Calculated properties

Compound; Symmetry; Case; Theory; Remark; Directional harmonic mean hole mass ⟨1/mh*⟩⁻¹ [m0]
MgCdSSe; P3m1, #156; -; rSCAN; -; 0.483
Al₃In₂Sc₃N₈; C2/m, #12; shear strain of +3.38% between the [100] and [010] directions; DFT (PBEsol); doubtful: the differences between the cells may be largely numerical noise or rounding; 0.504